Computed values

gas-phase dissociative electron attachment e⁻ + ScCl3(PMe3) → ScCl3⁻ + PMe3 | PBE0-D3(BJ)//ωB97X-D3(BJ) (remark: not checked against measurements) | thermochemical threshold energy at 0 K: -0.20 eV
CoCp(CO)2 adsorbed on fluorinated bixbyite Y2O3(111), with 3.1 bridging F per nm², intact molecule, surface coverage 0.52 nm^-2 | ωB97M-V//r2SCAN+rVV10 (remark: not checked against measurements) | adsorption energy (negative if bound): -1.13 eV